{"compound": "cubic cerium dioxide", "system": "Pd_i", "method": "r²SCAN with HSE06 band edges", "remark": "a lower state may be missing; such peaks were too low in GaN", "peak photon energy emitted if hole capture by the +1 charge state is radiative [eV]": 1.30}
{"compound": "zinc-blende ZnS", "space_group": "No. 216", "system": "Co_Zn", "method": "r²SCAN with HSE06 band edges", "remark": "such peaks were too low in GaN; this method missed its lab check on levels", "peak photon energy emitted if hole capture by the -1 charge state is radiative [eV]": 2.46}
{"compound": "monoclinic arsenic selenide", "space_group": "No. 14", "system": "Sr_As, on the 4e site with 3 Se neighbours at a mean 2.42 Å", "method": "r²SCAN+rVV10 with HSE06 band edges", "remark": "such peaks were too low in GaN; this method missed its lab check on levels", "Eem (radiative e⁻ capture, initial charge 0) [eV]": 0.70}
{"compound": "ordered In0.25Al0.75As", "space_group": "No. 215", "system": "C_In, an ordered alloy", "method": "r²SCAN with HSE06 band edges", "remark": "such peaks were too low in GaN; this method missed its lab check on levels", "peak photon energy emitted if hole capture by the 0 charge state is radiative [eV]": 1.14}
{"compound": "ordered Mg0.5Zn0.5O", "space_group": "No. 26", "system": "N_O, an ordered alloy, on the 2a site with 2 Mg + 2 Zn neighbours at a mean 1.98 Å", "method": "r²SCAN with HSE06 band edges", "remark": "such peaks were too low in GaN; this method missed its lab check on levels", "peak photon energy emitted if hole capture by the -1 charge state is radiative [eV]": 1.69}
{"compound": "rhombohedral LAO", "space_group": "No. 167", "system": "W_i", "method": "r²SCAN with HSE06 band edges", "remark": "a lower state may be missing; such peaks were too low in GaN", "Eem (radiative e⁻ capture, initial charge +3) [eV]": 1.03}
{"compound": "GaAl3P4", "space_group": "P-43m", "system": "C on Ga's site, an ordered alloy", "method": "r²SCAN with HSE06 band edges", "remark": "a charge may not be stable; such peaks were too low in GaN; this method missed its lab check on levels", "peak photon energy emitted if hole capture by the 0 charge state is radiative [eV]": 1.48}
{"compound": "Al7BN8", "space_group": "No. 8", "system": "Ni_Al, an ordered alloy, on the 4b site with 4 N neighbours at a mean 1.90 Å", "method": "r²SCAN with HSE06 band edges", "remark": "such peaks were too low in GaN; this method missed its lab check on levels", "Eem (radiative e⁻ capture, initial charge 0) [eV]": 2.03}
{"compound": "ordered PbZr0.5Ti0.5O3", "space_group": "No. 160", "system": "Mn_Zr", "method": "r²SCAN with HSE06 band edges", "remark": "such peaks were too low in GaN; this method missed its lab check on levels", "peak photon energy emitted if hole capture by the -1 charge state is radiative [eV]": 0.82}
{"compound": "α-aluminium fluoride", "space_group": "No. 167", "system": "Au_i", "method": "r²SCAN with HSE06 band edges", "remark": "a lower state may be missing; a charge may not be stable; such peaks were too low in GaN", "peak photon energy emitted if hole capture by the 0 charge state is radiative [eV]": 5.56}
{"compound": "YAG (YAG)", "system": "Ce_Y", "method": "r²SCAN with HSE06 band edges", "remark": "such peaks were too low in GaN; not checked against measurements", "peak photon energy emitted if hole capture by the 0 charge state is radiative [eV]": 2.62}
{"compound": "ordered Ga0.75Al0.25P", "space_group": "No. 215", "system": "Hf_Al, an ordered alloy", "method": "r²SCAN with HSE06 band edges", "remark": "such peaks were too low in GaN; this method missed its lab check on levels", "peak photon energy emitted if hole capture by the 0 charge state is radiative [eV]": 1.60}
{"compound": "wurtzite beryllium oxide", "space_group": "No. 186", "system": "Pt_Be", "method": "r²SCAN with HSE06 band edges", "remark": "such peaks were too low in GaN", "Eem (radiative e⁻ capture, initial charge 0) [eV]": 3.75}
{"compound": "cubic scandia", "system": "K_i", "method": "r²SCAN with HSE06 band edges", "remark": "the carriers may be the host's own; a lower state may be missing; such peaks were too low in GaN", "peak photon energy emitted if hole capture by the 0 charge state is radiative [eV]": 3.50}
{"compound": "ordered Hf0.5Zr0.5O2", "space_group": "No. 65", "system": "Ag_i", "method": "r²SCAN with HSE06 band edges", "remark": "a lower state may be missing; the carriers may be the host's own; such peaks were too low in GaN", "Eem (radiative e⁻ capture, initial charge +2) [eV]": 2.61}
{"compound": "ordered Mg0.125Zn0.875Se", "space_group": "No. 216", "system": "C_Mg, an ordered alloy", "method": "r²SCAN with HSE06 band edges", "remark": "such peaks were too low in GaN", "peak photon energy emitted if hole capture by the 0 charge state is radiative [eV]": 0.86}
{"compound": "ordered In0.5Al0.5P", "space_group": "No. 115", "system": "Ta_i", "method": "r²SCAN with HSE06 band edges", "remark": "a lower state may be missing; such peaks were too low in GaN", "Eem (radiative e⁻ capture, initial charge +2) [eV]": 1.01}
{"compound": "ordered AlSb0.125As0.875", "space_group": "No. 216", "system": "Re_Al, an ordered alloy, on the 16e site with 3 As + 1 Sb neighbours at a mean 2.49 Å", "method": "r²SCAN with HSE06 band edges", "remark": "such peaks were too low in GaN", "Eem (radiative e⁻ capture, initial charge +1) [eV]": 0.79}
{"compound": "1T-HfS2", "space_group": "P-3m1", "system": "B on S's site", "method": "r²SCAN+rVV10 with HSE06 band edges", "remark": "such peaks were too low in GaN", "peak photon energy emitted if hole capture by the +1 charge state is radiative [eV]": 0.66}
{"compound": "luzonite-type Ga0.75Al0.25As", "system": "C_i, an ordered alloy", "method": "r²SCAN with HSE06 band edges", "remark": "a lower state may be missing; such peaks were too low in GaN", "peak photon energy emitted if hole capture by the -1 charge state is radiative [eV]": 0.69}
{"compound": "stibnite antimony sulfide", "space_group": "No. 62", "system": "Cu_i", "method": "r²SCAN+rVV10 with HSE06 band edges", "remark": "a lower state may be missing; such peaks were too low in GaN", "peak photon energy emitted if hole capture by the -1 charge state is radiative [eV]": 0.72}